Calculated properties

MgNiPdF6 (space group P42nm) was studied in r2SCAN+U, where its mh (∥ ab) equals 2.1 m_0. trigonal ZrNbGeC (space group P-3m1, no. 164) was studied in r²SCAN, where its imaginary part of the interband dielectric function at 3 eV equals 15 and its imaginary part of the interband dielectric function at 5 eV equals 10.